r2SCAN+rVV10 gives Na1 P3 Zn4 (P4/mmm, tetragonal) a theoretical minimum direct band gap of 0.64 eV.

r²SCAN gives Au2 Cd1 In2 (P6_3/mmc, hexagonal) a formation energy from the elements of -0.2 eV per atom.

r²SCAN predicts that Ge1 H1 Sr1 (Cmcm, orthorhombic) has a mass per unit volume of 4.34 g/cm3, an energy relative to the most stable decomposition products of 31 meV/atom, an E_coh of 3.26 eV per atom and a DOS at EF of 0.24 per eV per atom.

vdW-DF-cx gives Br1 Se1 Sr1 (P2_1/c, monoclinic) a mass per unit volume of 4.90 g/cm3 and an energy relative to the most stable decomposition products of -4 meV/atom.

r2SCAN+rVV10 gives LuZnAlC2 (P3m1) a magnetic moment per atom of 0.0 Bohr magnetons per atom.

r²SCAN gives IrOBr2 (Immm) a smallest eigenvalue of the plasma frequency tensor of 2.04 eV, a flat-surface absorptance averaged over the solar spectrum of 56 %, a Q_LSP (−ε′/ε″) at 633 nm of 0.00, a power reflection coefficient at 633 nm of 45 % and a luminous transmittance in daylight (10 nm film) of 79 %.

r2SCAN+rVV10 predicts that tetragonal thallium indium selenide (I4/mcm, tetragonal) has a mass per unit volume of 7.11 g/cm3, an energy relative to the most stable decomposition products of -41 meV/atom and an E_coh of 3.27 eV per atom. Experimentally, TlInSe2 (I4/mcm) has a density of 7.18 g/cm³ (tetragonal, single crystal, 293 K).

r²SCAN gives K2Pb2Se3 (I213) a magnetic moment per atom of 0.0 Bohr magnetons per atom.